Q: What does PBEsol give for interstitial Ti in C (space group Fd-3m) (neutral) (remark: from a small supercell, whose images affect the defect strongly)?
A: The nearest-neighbor Ti–C distance (3 C atoms) is 1.80 angstrom, the Ti–C bond-stretching stiffness for each of the 3 C atoms closest to Ti is 27.3 eV/Å², the 4th shortest Ti–C interatomic distance is 1.82 angstrom, the k_stretch(Ti–C) for the 4th nearest C is 40.3 eV/Å², the Ti–C distance (5th to 7th nearest C atoms) is 1.90 angstrom and the k_stretch(Ti–C) for the 5th–7th nearest C is 18.4 eV/Å².

Task: estimate the r2SCAN result for a substitutional Ti impurity at the Si site (Ti_Si) in 4H-SiC (4H structure, k site of the Si sublattice, charge-neutral defect).
Answer: nearest-neighbor Ti–C distance (3 C atoms) 2.00 angstrom, Ti–C bond-stretching stiffness for each of the 3 C atoms closest to Ti 12.3 eV/Å², 4th shortest Ti–C interatomic distance 2.02 angstrom and k_stretch(Ti–C) for the 4th nearest C 10.8 eV/Å²